thermal ALD of Rh on Rh(111) from Rh(MeCp)(chd), then O3, doses: 10 Pa for 2 s then 100 Pa for 10 s, with 5 s purges, chd: 1,3-cyclohexadiene by a mean-field microkinetic model on RPBE//rev-vdW-DF2 (worse than guessing on published processes) (remark: this model missed its lab check; the model has no sink for the precursor's carbon, so any that stays limits growth; no growth of Rh; that may be false, as this functional puts deposition too far uphill) => net Rh growth per cycle (400 °C) -0.13 atoms/nm²